Computed values

Crystal; Symmetry; System; Theory; Result
W2GeSi3; No. 38; -; DFT (PBEsol); "lattice parameter a 4.563 Å; b-axis lattice constant 4.567 Å; unit-cell parameter c 7.904 Å; theoretical density 10.58 g/cm³; average nearest-neighbor distance 2.607 Å; shortest center-to-vertex distance in the W coordination polyhedron 2.606 Å"
Sn2S3Se; No. 8; +1.5% biaxial strain in the (100) plane, other dimensions held; PBE+D3; computed VBM–CBM gap 1.03 eV